Computed values

formula	symmetry	system	functional	result
SnAg2Cd	Fm-3m	at 12 GPa	DFT-PBE	density of states within about 0.2 eV of the Fermi energy 0.313 states/eV per atom
MgY2H8	-	2D form	HSEsol	conduction band minimum below the vacuum level 3.68 eV